{"compound": "HfTiV₂N₄", "space_group": "P2/m, No. 10", "method": "GFN1-xTB (tight binding)", "remark": "doubtful: it relaxed to a cell whose proportions differ from the given one's by over 8%", "polycrystalline shear modulus in the Voigt-Reuss-Hill approximation [GPa]": 101.2, "Young's modulus (Voigt–Reuss–Hill average) [GPa]": 261.1, "Poisson's ratio (Hill)": 0.290, "polycrystalline P-wave velocity [km s⁻¹]": 6.067, "isotropic aggregate VS [km s⁻¹]": 3.299, "Debye temperature from elastic constants [K]": 535.2}